DFT results

Within HSE06 hybrid DFT, V_O + 2 H near the amorphous HfO2/amorphous SiO2 interface, model 2 (1.0 Å into the a-HfO2 from interface 1) (remark: one site in one model; this method missed its lab check) is found to have an isotropic Hf-177 hyperfine coupling constant of the atom with the largest spin density, charge state +1 of 47.2 MHz.